First-principles data

When the reaction [C4H9S]* + MoO2Cl2 → Cl* + [C4H9S]MoO2Cl at a full inhibitor layer of butanethiol (bound by BuSH + F* → C4H9S* + HF; 4.2 per nm²) on HfO2 (amorphous, 6.7 surface F per nm²) (1.19 nm² supercell) is calculated with rev-vdW-DF2//r2SCAN+rVV10 (remark: not checked against measurements; one patch of a glass that a learned potential made; the slab has a lower form), the reaction energy from the separated reactants to the adsorbed products is -0.70 eV and the ΔE_rxn (separated reactants → separated products) is 0.23 eV. When the reaction ZrCl4 → ZrCl3* + Cl* at a full inhibitor layer of aniline (bound by aniline → C6H6N* + ½ H2; 4.5 per nm²) on clean (100) surface of TiN (1.78 nm² supercell) is calculated with rev-vdW-DF2//r2SCAN+rVV10 (remark: not checked against measurements; other bonds change too; the inhibitors move aside, over an unknown barrier), the reaction energy from the separated reactants to the adsorbed products is 0.30 eV. We ran HSE06-D3(BJ)//r2SCAN+rVV10 on the reaction C10H23Si* + H2 → C10H24Si + H* at a full inhibitor layer of (dimethylamino)dimethyl(octyl)silane (bound by SiMe2(nOct)(NMe2) + H* → SiC10H23* + C2H7N; 2.8 per nm²) on a-SiO2 with an OH site density of 4.1 sites/nm² (1.45 nm² supercell) (remark: r2SCAN+rVV10 missed its lab check on layers' densities and losses; one patch of a glass that a learned potential made; the reference surface relaxed to a lower form; the slab has a lower form) and found that its reaction energy from the separated reactants to the adsorbed products is 0.84 eV, its ΔE_rxn (separated reactants → separated products) is 1.96 eV and its desorption energy of the gaseous by-product is 1.12 eV. We ran r2SCAN+rVV10 on the reaction C7H18NSi* + H2 → SiMe3(NEt2) + H* at a full inhibitor layer of (diethylamino)trimethylsilane (bound by SiMe3(NEt2) → SiC7H18N* + ½ H2; 1.9 per nm²) on bare Ru(0001) (1.57 nm² cell) (remark: this method missed its lab check on layers' densities and losses; other bonds change too) and found that its ΔE_rxn (separated reactants → separated products) is 0.58 eV and its desorption energy of the gaseous by-product is 1.02 eV. When the reaction [C6H6N]* + HfCl4 → Cl* + [C6H6N]HfCl3* at a full inhibitor layer of aniline (bound by aniline → C6H6N* + ½ H2; 3.5 per nm²), less one molecule per cell, on (2×1)-O/W(110) with 1/2 ML of O at 3-fold sites (1.70 nm² supercell) is calculated with optB88-vdW//r2SCAN+rVV10 (remark: not checked against measurements; other bonds change too), the reaction energy from the separated reactants to the adsorbed products is -1.61 eV and the ΔE_rxn (separated reactants → separated products) is 0.83 eV.